DFT results

With PBEsol, we obtain for Zr2N2BrI (Pmm2) a theoretical bandgap of 1.3 eV. With HSE03, we obtain for rhombohedral GaCo2Fe2 (R-3m, #166) a theoretical bandgap of 0.0 eV. With HSE06, we obtain for orthorhombic Nb6TaZr (Amm2, #38) (+1.2% shear deformation between [001] and [010]) a theoretical bandgap of 0.0 eV. Calculations on TaW7 (P4/mmm) (+2% biaxial strain in the (100) plane, other dimensions held) with PBEsol yield a theoretical bandgap of 0.0 eV. Calculations on rhombohedral Cr2CdGeO6 (R3, #146) (at the lattice parameters of CdCr2SnO6) with mTASK yield a theoretical bandgap of 1.7 eV. With r²SCAN, we obtain for AgCo4 (I4/m) (+3% biaxial strain in the (001) plane) a theoretical bandgap of 0.0 eV. Calculations on orthorhombic ZrAgScSe4 (Imma, #74) with r²SCAN yield a theoretical bandgap of 0.5 eV. Calculations on triclinic C18H10Cl2O2Se2 (P-1, #2) with r2SCAN0 yield a theoretical bandgap of 2.7 eV. Calculations on tetragonal Zn5FeY (P4/mmm, #123) with HSE06 (remark: not the ground state) yield a theoretical bandgap of 0.0 eV. With HSE06, we obtain for CdPb3Zn2O6 (Cmm2) a theoretical bandgap of 2.0 eV. Calculations on triclinic C8H6N2O2Te4 (P-1, #2) (at 1.5 GPa) with HSE06+D3(BJ) (remark: doubtful) yield a theoretical bandgap of 0.4 eV. Calculations on Cs2MgCdAg2S4 (C222) with MGGAC yield a theoretical bandgap of 3.0 eV. With PBEsol0, we obtain for monoclinic IrBa3O6 (C2/m, #12) (biaxial ε_∥ = +2.4%, (010) plane) a theoretical bandgap of 2.3 eV. With SCAN+rVV10, we obtain for trigonal Ca3In3Si2TaO14 (P321, #150) a theoretical bandgap of 3.5 eV. With HSE06, we obtain for tetragonal Ga2CoIr2FeZr2 (P-4m2, #115) a theoretical bandgap of 0.0 eV. With PBE0, we obtain for monoclinic NbTaLa2O8 (C2, #5) (biaxially strained by +1.6% in the (100) plane, cell otherwise fixed) a theoretical bandgap of 6.2 eV.